compound; system; theory; binding energy (positive if they attract) (Fermi level at mid-gap) [eV]; binding energy (positive if they attract) (between neutral defects) [eV]
m-HfO2; indium-copper pair (In_Hf–Cu_i); HSE06; 0.44; 4.87